Formula & Space group & Case & Method & Remark & Result \\
\hline
Mo$_2$N(001) (β phase, bare surface) & - & etch step HBr(g) → Br (on 2 Mo) + H (on 1 N) (HBr splitting its H-Br bond, starting over Mo and N), 1.44 nm² surface cell & r2SCAN+rVV10 & not checked against measurements; r2SCAN+rVV10's magnetism here may be an artefact; the surface is metastable, as it has a lower form & adsorption energy before reaction (negative if bound) -0.52 eV; reaction energy (from the separated reactants to the product) -2.03 eV \\
the gas-phase dissociative ionization e⁻ + AlF3(py) → AlF3⁺ + pyridine + 2 e⁻ & - & py: pyridine & B2GP-PLYP-D3(BJ)//ωB97X-D3(BJ) & not checked against measurements & thermochemical threshold energy at 0 K 16.26 eV \\
dimer-reconstructed Si(100)-(2×1) surface with each dimer atom capped by one H & - & etch step (*Si)SiF3 → *SiF + SiF2(g) (SiF2 leaving; once the site has reacted with 2 HF), 1.18 nm² surface cell & transition-state theory on r2SCAN+rVV10 & this method missed its lab check on barriers & log10 of the rate constant of crossing the barrier in s⁻¹ (25 °C) -23.4; log10 of the rate constant of crossing the barrier in s⁻¹ (250 °C) -7.6; log10 of the rate constant of crossing the barrier in s⁻¹ (600 °C) 0.9 \\
hydroxylated monoclinic HfO$_2$ (001) facet with 7.6 μ-OH groups per nm² & - & - & HSE06 ΔSCF on r2SCAN+rVV10 geometries & its lab check passed, but had no case like this; its calibration, in a metal, may not carry over & core-level Hf 4f7/2 binding energy (interior line, about 5 Å deep, from the vacuum level, calibrated to one measured line) 21.39 eV \\
a shorted capacitor of wurtzite Al0.67Sc0.33N (0001) between Al(111) electrodes & - & 10 cation planes thick, ordered alloy with zigzag chains of the rarer cation, fcc Al strained to fit the film, abrupt single-domain model, planes counted from the interface that the polarization points away from & r2SCAN+rVV10 & not checked against measurements; an electrode reconstructed & out-of-plane polar cation-anion offset in cation plane 1 0.49 Å; out-of-plane polar cation-anion offset in cation plane 2 0.51 Å; out-of-plane polar cation-anion offset in cation plane 3 0.52 Å; out-of-plane polar cation-anion offset in cation plane 4 0.51 Å; out-of-plane polar cation-anion offset in cation plane 5 0.51 Å; out-of-plane polar cation-anion offset in cation plane 6 0.51 Å \\
am-Ga$_2$O$_3$ & - & O atom (bonded to 3 Ga; 3.94 Å from the defect) at an O vacancy (charge 0; the missing O was bonded to 3 Ga; nearest metals Ga at 1.5 Å, Ga at 1.7 Å, Ga at 2.0 Å, Ga at 2.8 Å and Ga at 3.1 Å) & LAK on r2SCAN geometries & such values missed their lab check; a learned potential made the glass & quadrupole coupling C_Q of ¹⁷O 5.69 MHz \\
gas-phase oxidative addition Rh(MeCp) + Si2H6 → Rh(MeCp)(SiH3)2 & - & - & ωB97X-D3(BJ) & - & Hirshfeld charge on the Rh in the first reactant 0.23 e; Si-Si distance (reacting bond in the second reactant) 2.33 Å; Si-Si Mayer bond order (reacting bond in the second reactant) 0.95; Hirshfeld charge on the Si at the reaction site in the second reactant 0.2 e \\
monoclinic ZrO2 & P21/c & interstitial C, charge +2, atom: Zr with 7 O at 2.03 to 2.28 Å and 1 C at 2.64 Å, 2.6 Å from the defect & r2SCAN ΔSCF & such values missed their lab check, which had only other elements & core-level Zr 3d binding-energy shift (relative to the perfect crystal) 0.64 eV; initial-state part of the Zr 3d shift (relative to the perfect crystal) 0.65 eV; final-state (screening) part of the Zr 3d shift (relative to the perfect crystal) -0.01 eV \\
bare anatase TiO2(101) & - & ordered monolayer of the phosphonic acid C8H19O3P (R-PO(OH)2 → RPO3H* + H*, R = octyl, H* on a surface anion), 2.58 molecules per nm², 1 per cell & rev-vdW-DF2 & - & number of gauche bonds in the tails 0 per cell; mean number of bonds to the surface 2 per molecule; mean bond length from the molecule's O to the surface's Ti 2.04 Å \\
gaseous hexafluoroacetylacetone (enol) (Hhfac) & - & C atom (bonded to H and 2 C), isolated-molecule calculation & PBEsol ΔSCF on r2SCAN+rVV10 geometries & - & core-level C 1s binding energy (from the vacuum level, calibrated to one measured line) 291.81 eV; core-level C 1s binding-energy shift (relative to C bonded to 4 H in gaseous CH4) 0.97 eV \\
clean Pt(111) surface & - & one impact of a neutral 14.3 eV Xe atom, incidence angle 45° from the surface normal, impact parameters 1.72 and 1.99 Å to two top-layer Pt atoms, slab at 0 K & r2SCAN molecular dynamics & not checked against measurements; one trajectory, not a mean & number of the slab's bonds left broken 0.00 \\
clean RuAl(110) slab & - & Cl atom (in Cl4W; bonded to W, and to 2 Ru of the surface) of reacted WCl6 (split into Cl4W (on Al and Ru) and 2 × Cl (on Al and Ru)), θ = 1.00 nm⁻² & r2SCAN on r2SCAN+rVV10 geometries & other products may be lower & Bader charge of Cl (ground state) -0.53 e; Bader charge of Cl (with the core hole, counting its charge) -0.04 e; adsorbate's gain of Bader electrons with the core hole (which overstates the charge transfer) 0.70 \\
bare Mo(110) & - & MoOCl4 adsorbed on a full inhibitor layer of (dimethylamino)trimethylsilane (bound by SiMe3(NMe2) → SiC5H14N* + ½ H2; 2.0 per nm²), less one molecule per cell,, 1.54 nm² cell & r2SCAN+rVV10 & not checked against measurements & molecular adsorption energy (negative if bound) -7.22 eV \\
amorphous InGaZnO4 (cooled at 270 K/ps) & - & Ga atom (bonded to 4 O; 3.33 Å from the defect) at an O vacancy holding one H (charge -1; as H on metal; the missing O was bonded to 2 In, 1 Ga and 1 Zn; nearest metals Zn at 1.8 Å, In at 1.8 Å, Ga at 1.9 Å, In at 2.7 Å and Ga at 3.3 Å) & HSE06 on r2SCAN geometries & such values missed their lab check; a learned potential made the glass; it may ionize in a larger cell; metals trap two of the electrons, and in HSE06 such forms are almost never as stable as charge +1; includes a lasting rearrangement of the glass & quadrupole coupling C_Q of ⁷¹Ga 17.8 MHz \\
SiHMe3 adsorbed on Ir(111), with a quarter layer of O in fcc hollows (2×2) & - & molecular adsorbate, areal density 0.98 nm⁻² & r2SCAN+rVV10 & not checked against measurements; at best metastable, as a reacted form is lower in r2SCAN+rVV10 & adsorption energy (negative if bound) -1.48 eV \\
amorphous In-Ga-Zn oxide (In:Ga:Zn = 1:1:2) & - & O atom (neighbours Ga at 1.88 Å (which has 4 O), Zn at 2.00 Å (4 O), In at 2.10 Å (4 O), Zn at 2.21 Å (5 O); 3.78 Å from the defect) at an O vacancy (charge +1; the missing O was bonded to 2 In and 2 Zn; nearest metals In at 2.0 Å, Zn at 2.0 Å, In at 2.5 Å, Zn at 2.6 Å and Zn at 3.5 Å) & LAK on r2SCAN geometries & a learned potential made the glass; this form is never the stable one in HSE06 & net s spin on the atom (in its PAW sphere) 0.003 electrons; net p spin on the atom (in its PAW sphere) 0.041 electrons \\
a-GaZnO (Ga:Zn = 5:1) & - & O atom (bonded to 3 Ga and 1 Zn; 2.92 Å from the defect) at an O vacancy holding one H (charge +1; as H on metal; the missing O was bonded to 3 Ga; nearest metals Ga at 1.8 Å, Ga at 2.2 Å, Ga at 2.4 Å, Ga at 3.3 Å and Ga at 3.5 Å) & LAK on r2SCAN geometries & such values missed their lab check; a learned potential made the glass & quadrupole coupling C_Q of ¹⁷O 2.45 MHz \\
Ge(110), with one H on each top Ge atom & - & etch step (*Ge)(*GeH)2GeH + H2O(g) + H2O(g) → (*GeH)2GeH(OH) + *GeH + H2O(g) (H2O breaking the Ge-Ge back bond, with a second H2O as the proton's relay), 1.36 nm² cell & r2SCAN+rVV10 & - & zero-point correction to the activation barrier (from the adsorbed state) -0.10 eV; zero-point correction to the transition-state energy (relative to the separated reactants) 0.02 eV; zero-point correction to the co-adsorption energy of both molecules before reaction 0.12 eV; zero-point correction to the reaction energy (from the separated reactants to the separated products) -0.02 eV \\
gaseous Sn(iPr)(NMe2) & - & name: (dimethylamido)(isopropyl)tin & ωB97X-D3(BJ) & - & Sn-C distance (center to ligand) 2.200 Å; Sn-N distance 2.023 Å; C-Sn-N angle 98 degrees \\
hydroxylated bixbyite In$_2$O$_3$(111) surface with a bridging OH density of 3.4 nm⁻² & - & reaction O-H* + O-GaMe2* → (O)2GaMe* + CH4 (later ligand exchange; following O-H* + GaMe3 → O-GaMe2* + CH4; the grafted Ga is bonded to one O and one OH of the surface), 1.78 nm² surface cell & r2SCAN+rVV10 & may be largely strain & length of the new Ga-O bond in the product 2.03 Å \\
InP & F$\bar{4}$3m, #216 & carbon on an indium site at a coherent twin boundary (CTB) on (111), rotational twin, q = +1, referenced to the corresponding bulk site on the polar fault's low-energy side & r2SCAN (VASP) & not checked against measurements; uncertain by about 0.005 eV from the potential step across the fault & site energy (1.3 Å from the fault's middle towards the anion face, in hexagonal stacking) 0.053 eV; site energy (2.1 Å from the fault's middle towards the cation face, in cubic stacking) -0.034 eV; site energy (4.7 Å from the fault's middle towards the anion face, in cubic stacking) 0.032 eV; site energy (5.6 Å from the fault's middle towards the cation face, in cubic stacking) -0.002 eV \\
clean Ru(0001) surface & - & C atom (bonded to 2 H, O and C; one of 4 alike) of intact adsorbed Si(OEt)4, θ = 0.99 nm⁻² & r2SCAN on r2SCAN+rVV10 geometries & the hole is probably overscreened in this small cell & Bader charge of C (with the core hole, counting its charge) -0.62 e; adsorbate's gain of Bader electrons with the core hole (which overstates the charge transfer) 0.52 \\
antipolar Pbca phase of ZrO$_2$ with Mg substituted on 3.12% of the cation sites and 1.56% of the O sites vacant for charge compensation & - & on a (001) polar-phase template at +3% epitaxial strain, in its own energetically favored orientation, one Zr$_{31}$MgO$_{63}$ quasirandom configuration & DFT-LDA & not checked against measurements & shortest edge of the pseudocubic cell 4.860 Å; middle edge of the pseudocubic cell 5.165 Å; longest edge of the pseudocubic cell 5.359 Å \\
Sr-doped polar orthorhombic HfO$_2$ (Pca2₁) with Sr on 6.25% of cation sites and charge-compensating vacancies on 3.12% of O sites & - & (111) thin film under -2% epitaxial strain, equal biaxial, one Hf$_{30}$Sr$_2$O$_{62}$ SQS supercell, single-domain, Cartesian 1 along the longest lattice vector of the polar cell, 3 along +P with fluorite as the zero of polarization & DFT (PBEsol) & not checked against measurements & elastic constant C11 377 GPa; elastic constant C22 363 GPa; elastic constant C33 363 GPa; elastic constant C23 127 GPa; elastic constant C13 132 GPa; elastic constant C12 158 GPa \\
the reaction MoOBr3* → MoOBr2* + Br* on Si-terminated hexagonal MoSi2(10-11) & - & - & harmonic transition-state theory on optB88-vdW//rev-vdW-DF2 & the same calculation in rev-vdW-DF2 missed its lab check on barriers; the surface itself rearranges; no saddle, as the path falls straight to the products & log10 of the forward rate constant in s⁻¹ (200 °C) 13.0; log10 of the forward rate constant in s⁻¹ (300 °C) 13.0; log10 of the forward rate constant in s⁻¹ (400 °C) 12.9; log10 of the backward rate constant in s⁻¹ (300 °C, per site at unit coverages) 5.3 \\
intermediate in the aqueous cleavage of the Si-O bond of Si(OSiH3)2(CH3)-OSiH3 (a cluster model of a low-k organosilicate) by NH2O⁻ & - & 3 further explicit waters, etchant at 1 mol/L, associative path; at this point: adduct & ωB97M-V/SMD//B3LYP-D4 & - & Si-O Wiberg bond order (bond to the leaving group) 0.66; intrinsic atomic orbital charge on the central Si 1.74 e; intrinsic atomic orbital charge on the leaving O -1.01 e \\
gaseous SbCl⁺ & - & doublet, cation of: antimony monochloride & ωB97X-D3(BJ) & - & zero-point energy 0.029 eV; harmonic wavenumber 470 cm-1 \\
+2 charge state of the peroxide created when holes self-trap in amorphous 5:1:6 In-Ga-Zn oxide & - & on atoms within a few Å of an O site at the top of the valence band, originally bonded to Ga at 1.90 Å, Zn at 1.95 Å, Zn at 2.07 Å, In at 2.33 Å & DD-PBE0 & a learned potential made the glass; not checked against measurements, and a related check on crystals missed; one site in one model & transition level below conduction band (+2/0) 1.71 eV; transition level above valence band (+2/0) 1.17 eV \\
polar orthorhombic (Pca21) ZrO2 with Y on 9.38% of the cation sites and V on 9.38% of the cation sites & - & stress-free, one quasi-random Zr26Y3V3O64 cell & r2SCAN+rVV10 & not checked against measurements; the polar phase is strongly distorted & mean optical permittivity 5.18 \\
NbAs & I4$_1$md, #109 & suspended 0.96 nm diameter [110]-oriented nanowire, 20 atoms/cell, cell formula Nb$_{10}$As$_{10}$ & r2SCAN meta-GGA & this method missed its lab check on elements' work functions; partly reconstructed from the ideal cut & work function 4.18 eV \\
cleavage of the Ge–O bond by H$_2$O$_2$ (O–O bond retained) in water for the Ge(OGeH$_3$)(OH)$_2$-OGeH$_3$ cluster model of GeO$_2$ & - & 1 M etchant, 3 more waters treated explicitly, associative channel & B3LYP-D4/C-PCM & this method missed its lab check; a lower path may exist & Gibbs energy rise at 25 °C (between the two points that set ωB97M-V's barrier) 67.8 kJ/mol \\
CH$_3$O* dissociation to HCHO* + H* at the (111) surface of nickel & - & - & r2SCAN+rVV10//rev-vdW-DF2 & the same calculation in rev-vdW-DF2 missed its lab check & activation barrier from the adsorbed reactant 1.00 eV \\